DFT results

Cu2PdSnS4 (I-42m) by DFT-r2SCAN -> free-carrier plasma energy without interband screening 3.12 eV, minimum unscreened plasma energy over polarizations 3.00 eV, lowest volume plasmon energy E_p 1.30 eV, width of the transparent region above the plasmon frequency 0.00 eV, solar absorptance α_s (opaque) 62 %, T_vis of a 10 nm film 66 %